Simulation summary

At the hybrid DFT (HSE06) level, the In_Mg defect in cubic Mg3CdTe4 (P-43m) (an ordered alloy) (remark: a charge may not be stable; this method missed its lab check on levels) shows an emission linewidth at 300 K for hole capture by the 0 charge state of 0.37 eV.